r²SCAN ΔSCF on r²SCAN+rVV10 geometries predicts that a Cl atom (bonded to Si of the surface) of reacted SiH2Cl2 (split into ClH2Si (on Si) and Cl (on Si)) on bare Si(100) in the p(2×2) buckled-dimer reconstruction (0.85 nm⁻² coverage) (remark: its lab check passed, but had no case like this; other products may be lower) has a Cl 2p3/2 core-level binding energy (CLBE, from the surface's pre-adsorption vacuum level, aligned to one measured peak) of 204.06 eV.